1. gaseous TiCpMe3, name: (cyclopentadienyl)trimethyltitanium: ωB97M-V//ωB97X-D3(BJ) contribution of carbon 2p atomic orbitals to the molecular orbital that loses an electron on vertical ionization 89 %, contribution of titanium 3d atomic orbitals to the molecular orbital that loses an electron on vertical ionization 7 %, r.m.s. radius of the orbital that loses an electron on vertical ionisation 1.9 angstrom